We ran PBEsol on NaMnAs [P4/nmm] (-1.2% biaxial strain in the (110) plane) and found that its strain normal to the (110) plane is 0.585 %.
We ran LDA on tetragonal KMgSb [P4/nmm] (biaxial ε∥ = -3%, (110) plane) and found that its strain normal to the (110) plane is 1.829 %.
When tetragonal BaYAs [I4/mmm] (biaxial ε∥ = -1%, (110) plane) is calculated with PBE, the strain normal to the (110) plane is 0.484 %.
We ran PBEsol on tetragonal Hf2N [P4_2/mnm] (biaxial ε∥ = +1.2%, (110) plane) and found that its strain normal to the (110) plane is -0.685 %.
When tetragonal RuNiAl3 [I4mm] (biaxial ε∥ = -1%, (110) plane) is calculated with PBE, the strain normal to the (110) plane is 0.648 %.
When tetragonal VMoC2 [P4/mmm] (biaxial ε∥ = +0.75%, (110) plane) is calculated with PBE, the strain normal to the (110) plane is -0.335 %.
We ran PBEsol on tetragonal Bi2O2Se [I4/mmm] (biaxial ε∥ = +2.4%, (110) plane) and found that its strain normal to the (110) plane is -1.329 %.
When tetragonal TiCrN2 [P4/mmm] (biaxial ε∥ = +1.2%, (110) plane) is calculated with PBEsol, the strain normal to the (110) plane is -0.512 %.
We ran LDA on tetragonal Pb2NbTiO6 [P4/mmm] (biaxial ε∥ = +2.4%, (110) plane) and found that its strain normal to the (110) plane is -2.285 %.
We ran PBE on tetragonal Cr3P [I-42m] (biaxial ε∥ = -3%, (110) plane) and found that its strain normal to the (110) plane is 2.413 %.
When CsCl-type FeAl (biaxial ε∥ = +1%, (110) plane) is calculated with PBEsol (remark: doubtful), the strain normal to the (110) plane is -0.527 %.
We ran PBEsol on tetragonal ZrO2 (biaxial ε∥ = +1%, (110) plane) and found that its strain normal to the (110) plane is -0.419 %.
We ran PBE on tetragonal CaLaAlO4 [I4mm] (biaxial ε∥ = +2%, (110) plane) and found that its strain normal to the (110) plane is -1.301 %.
When SnSi2 [I-4m2] (-1.6% biaxial strain in the (110) plane) is calculated with r2SCAN, the strain normal to the (110) plane is 1.280 %.
We ran PBEsol on tetragonal NaLaTa2O6 [P4/mmm] (biaxial ε∥ = -2%, (110) plane) and found that its strain normal to the (110) plane is 2.004 %.
When Hf3TiCN3 [P4mm] (-2% biaxial strain in the (110) plane) is calculated with r2SCAN, the strain normal to the (110) plane is 0.880 %.
When tetragonal Pb2ZrTiO6 [P4mm] (biaxial ε∥ = -1.2%, (110) plane) is calculated with PBEsol, the strain normal to the (110) plane is 0.848 %.
When Ba3Si4 [P42/mnm] (+1.5% biaxial strain in the (110) plane) is calculated with PBEsol, the strain normal to the (110) plane is -1.173 %.
We ran r2SCAN on tetragonal Sr3ZrTi2O9 [P4/mmm] (biaxial ε∥ = +1%, (110) plane) and found that its strain normal to the (110) plane is -0.645 %.
We ran PBEsol on tetragonal BaMnAu2 [P4/mmm] (biaxial ε∥ = -1%, (110) plane) and found that its strain normal to the (110) plane is 0.846 %.
When tetragonal HfCoNiSi2 [I-4m2] (biaxial ε∥ = +2.4%, (110) plane) is calculated with PBEsol, the strain normal to the (110) plane is -1.790 %.
When AgCuIn4 [I422] (-1% biaxial strain in the (110) plane) is calculated with PBEsol, the strain normal to the (110) plane is 1.393 %.
When tetragonal BaSrHf2O6 [P4/mmm] (biaxial ε∥ = +1%, (110) plane) is calculated with PBEsol, the strain normal to the (110) plane is -0.668 %.
When tetragonal Ba2ZrTiO6 [P4/mmm] (biaxial ε∥ = +2%, (110) plane) is calculated with PBE, the strain normal to the (110) plane is -1.194 %.
We ran PBE on tetragonal LaPdGa6 [P4/mmm] (biaxial ε∥ = -1.2%, (110) plane) and found that its strain normal to the (110) plane is 1.385 %.
We ran PBEsol on tetragonal Ti4Ru5Ni [P4/mmm] (biaxial ε∥ = -1%, (110) plane) and found that its strain normal to the (110) plane is 0.816 %.
When tetragonal ThAu2Al2 [P4/nmm] (biaxial ε∥ = -0.75%, (110) plane) is calculated with r2SCAN, the strain normal to the (110) plane is 0.753 %.
When tetragonal NaBiSSe [I4_1md] (biaxial ε∥ = -1.5%, (110) plane) is calculated with PBE, the strain normal to the (110) plane is 1.085 %.
We ran PBE on tetragonal Sr2RuNbO6 [P4/mmm] (biaxial ε∥ = -1.6%, (110) plane) and found that its strain normal to the (110) plane is 1.313 %.
We ran PBEsol on Ruddlesden–Popper Li2La2Ti3O10 (biaxial ε∥ = +1.5%, (110) plane) and found that its strain normal to the (110) plane is -0.927 %.
When tetragonal NaLaSn2O6 [I-42m] (biaxial ε∥ = -2%, (110) plane) is calculated with PBEsol, the strain normal to the (110) plane is 1.548 %.
We ran PBE on tetragonal TeSe2 [P4_32_12] (biaxial ε∥ = -1%, (110) plane) and found that its strain normal to the (110) plane is 0.424 %.